formula, space group, functional, bulk modulus [GPa]
Ti2AgC, P63/mmc, DFT (r2SCAN), 132
Ba₂Tb₂Cu₂Ti₂O₁₁, P4/mmm, DFT (r2SCAN), 146
BaYAgTe₃, P2₁/m, r2SCAN+rVV10, 37
Sc3Zr3In, P63/m, DFT (r2SCAN), 74